First-principles data

K2SO3 [P-3m1]; r2SCAN meta-GGA; crystal density: 2.47 g cm⁻³; energy relative to the most stable decomposition products: 86 meV atom⁻¹; crystal binding energy relative to isolated atoms: 4.06 eV atom⁻¹
O<sub>8</sub>Si<sub>2</sub>V<sub>3</sub> [P2<sub>1</sub>/c]; r2SCAN meta-GGA; crystal density: 3.95 g cm⁻³; energy relative to the most stable decomposition products: 46 meV atom⁻¹; crystal binding energy relative to isolated atoms: 6.27 eV atom⁻¹
RbSnTe2 [I4/mcm]; r²SCAN+rVV10; crystal density: 5.28 g cm⁻³; energy relative to the most stable decomposition products: 36 meV atom⁻¹; crystal binding energy relative to isolated atoms: 3.00 eV atom⁻¹; total DOS at the Fermi energy: 0.27 per eV per atom
Al<sub>3</sub>As<sub>2</sub>CuSe<sub>2</sub> [P-4m2]; r2SCAN meta-GGA; crystal density: 4.23 g cm⁻³; energy relative to the most stable decomposition products: 10 meV atom⁻¹; crystal binding energy relative to isolated atoms: 3.87 eV atom⁻¹